{"compound": "a single Cu adatom on Al(111) with Ge in a quarter of its top layer", "method": "transition-state theory on PBEsol with r²SCAN+rVV10's prefactor", "remark": "not checked against measurements; the adatom is metastable, as it's lower once it enters or rearranges the surface; the added element's arrangement is assumed", "Γex per path for adatom exchange with a surface atom at 25 °C [s⁻¹]": 6.8e+10}
{"compound": "TiSi2", "space_group": "Cmcm", "system": "Os migration by the vacancy mechanism, on Ti's site, paired with a vacancy of Ti, axes a < c < b", "method": "PBEsol on r²SCAN geometries", "remark": "not checked against measurements; an upper bound; activation energies built on it missed their lab check", "migration barrier Em (∥ [100]) [eV]": 4.46, "in-plane (010) migration barrier, upper bound [eV]": 5.01, "upper bound on the migration barrier for three-dimensional diffusion [eV]": 6.72, "maximum saddle-point energy of the dopant-moving jumps, with the lowest dopant–vacancy pair as zero [eV]": 3.97}
{"compound": "parallel bilayer of WGe2N4 sliding from AbBcBbA BcCaCcB to AbBcBbA CaAbAaC stacking", "system": "stacking listed bottom to top, anions in uppercase", "method": "DFT (LDA)", "remark": "not checked against measurements; the LDA lacks long-range dispersion", "interlayer BE [meV Å⁻²]": 10.78}
{"compound": "bare (0001)-oriented cobalt surface", "system": "ordered monolayer of the alkyne C20H38 (R-C≡CH → RCC* + ½ H2, R = octadecyl), coverage 4.76 molecules nm⁻², 1 per surface cell", "method": "rev-vdW-DF2", "remark": "this kind of calculation missed its lab check", "height of the monolayer's topmost atom above that of the uncoated surface, excluding hydrogen atoms [Å]": 21.0}
{"compound": "bare (0001)-oriented ruthenium surface", "system": "ordered monolayer of the sulfonic acid C6H6O3S (R-SO3H → RSO3* + ½ H2, R = phenyl)", "method": "rev-vdW-DF2", "remark": "not checked against measurements; a small difference, which magnifies errors", "energy change per molecule added on taking the packing density from 3.17 to 3.97 per nm² (negative if energy is released) [eV]": -2.7, "energy change per molecule added on taking the packing density from 3.97 to 4.54 per nm² (negative if energy is released) [eV]": -2.3}
{"compound": "Mo((CH3)3CN)2Cl2 adsorbed on Mo(110) precovered with 14.3 Zn per nm²", "system": "1.75 nm² cell", "method": "RPBE//rev-vdW-DF2", "remark": "the same calculation in rev-vdW-DF2 missed its lab check on clean surfaces; an adsorbed state may be short-lived; it may split as it lands; the clean surface was searched harder than the layer", "shift in adsorption energy vs. the clean surface (positive if weaker) [eV]": 3.16}
{"compound": "monoclinic HfO2", "space_group": "P2_1/c", "system": "Sc–W defect pair (Sc_Hf–W_Hf), charge +2, spin 1/2, about C1 symmetry, nucleus: Hf with 7 O at 2.04 to 2.25 Å, 2.25 Å from the atom with the most spin", "method": "PBEsol on HSE06 geometries", "∫(ρ↑ − ρ↓) dV over the atom's Voronoi cell [electrons]": -0.009}
{"compound": "amorphous indium zinc oxide with an atomic In:Zn ratio of 5:1", "system": "In atom (bonded to 6 O; 3.65 Å from the defect) at interstitial H (charge -1; as H on metal; nearest metals In at 1.8 Å, In at 1.9 Å, In at 3.0 Å, In at 3.5 Å and Zn at 3.6 Å)", "method": "DFT (r2SCAN)", "remark": "such values missed their lab check, which had only other elements; a learned potential made the glass; usually not the lowest form at this charge", "¹¹⁵In NQCC (C_Q) [MHz]": -217, "asymmetry parameter η of the electric field gradient tensor": 0.09}
{"compound": "Cd1 Te1", "system": "Hf on the Cd site (Hf_Cd), at the chemical-potential limit giving the lowest formation energy, Δμ(Hf) = -0.87 eV, Δμ(Cd) = 0 eV (elemental references)", "method": "r²SCAN+rVV10 with HSE06 band edges + a polaron self-interaction correction", "remark": "not checked against measurements", "defect formation energy of the +1 charge state for EF at the valence band edge [eV]": 0.81}
{"compound": "reaction Si3H8* → SiH3SiH2* + SiH3* on Ru/Si-terminated CsCl-type RuSi(110) precovered with 2.1 tmm per nm²", "system": "0.97 nm² cell, tmm: trimethylenemethane", "method": "r²SCAN+rVV10//rev-vdW-DF2", "remark": "the same calculation in rev-vdW-DF2 missed its lab check on clean surfaces' barriers; a bond is so stretched that an adsorbate may be little more than its pieces; the barrier may be far too high, as the path may not begin at the reactant's lowest pose; the layer rearranges into a higher form than its reference, and a lower one may exist", "activation energy of the reverse reaction from the separately adsorbed products [eV]": 2.71}
{"compound": "amorphous In-Ga-Zn-O (In:Ga:Zn = 1:3:6)", "system": "O atom (bonded to 4 Zn; 3.96 Å from the defect) at interstitial H (charge -1; as H on metal; nearest metals Zn at 1.7 Å, Ga at 1.9 Å, Zn at 2.1 Å, Ga at 2.4 Å and Zn at 2.9 Å)", "method": "DFT (r2SCAN)", "remark": "not checked against measurements; a learned potential made the glass; usually not the lowest form at this charge; without the cell's charged background, about 0.2 eV higher per unit of positive charge; with the core hole its sign may differ", "O 1s BE shift (initial state only) vs. mean O BE of the defect-free film [eV]": -0.07, "initial-state oxygen 1s core-electron binding energy minus that of the same atom without the defect [eV]": -0.09}
{"compound": "WO2Cl2(g) + HN(CH3)2(g) → WO2(N(CH3)2)Cl(g) + HCl(g)", "method": "PW6B95-D3(BJ)//ωB97X-D3(BJ)", "remark": "the same calculation in ωB97M-V missed its lab check on activation energies", "singlet TS enthalpy relative to isolated reactants (T = 298 K) [kJ mol⁻¹]": 40.4}
{"compound": "amorphous Ta2O5 surface with a coverage of 4.7 OH/nm²", "system": "etch step HF(g) → F (on 1 Ta) + H (on 1 OH) (HF splitting its H-F bond, starting over Ta and O), 1.27 nm² surface cell", "method": "r²SCAN+rVV10", "remark": "one patch of a glass that a learned potential made; the surface is metastable, as it has a lower form; charges from the smooth valence density", "Bader charge on the reacting O in the TS [e]": -1.14, "Bader charge on the reacting Ta in the TS [e]": 2.95, "Bader charge on the reacting F in the TS [e]": -0.81, "Bader charge on the reacting H in the TS [e]": 0.75}
{"compound": "reaction SiH2Cl2* → SiH2Cl* + Cl* on Si-terminated NbSi2(10-12) precovered with 7.8 CH3O per nm²", "system": "surface cell area 1.53 nm²", "method": "harmonic transition-state theory on rev-vdW-DF2", "remark": "this method missed its lab check on clean surfaces' barriers; the surface itself rearranges; the layer rearranges into a higher form than its reference, and a lower one may exist; only an estimate, as no saddle converged; further bonds break past the saddle", "log10 of the reverse reaction rate per site in s⁻¹ at unit coverages and 300 °C": 2.9, "log10(reaction probability per collision from the gas) at 300 °C, site blocking by the layer ignored": -15.5}
{"compound": "amorphous gallium zinc oxide with an atomic Ga:Zn ratio of 1:5", "system": "Zn atom (bonded to 4 O; 3.44 Å from the defect) at interstitial H (charge -1; as H on metal; nearest metals Zn at 1.7 Å, Zn at 1.8 Å, Zn at 2.8 Å, Zn at 3.3 Å and Zn at 3.4 Å)", "method": "DFT (r2SCAN)", "remark": "such values missed their lab check; a learned potential made the glass; usually not the lowest form at this charge", "C_Q(⁶⁷Zn) [MHz]": 29.3, "asymmetry parameter η of the electric field gradient tensor": 0.29}
{"compound": "Al1 N1", "system": "Ti–Zr defect pair (Ti_Al–Zr_Al), charge -1, spin 1/2, about Cs symmetry, nucleus: N with 2 Al at 1.80 Å, 1 Ti at 2.05 Å and 1 Zr at 2.09 Å, 2.09 Å from the atom with the most spin", "method": "hybrid DFT (HSE06)", "remark": "the ground state is unsure", "p-orbital spin population in the atom's PAW sphere [electrons]": 0.003}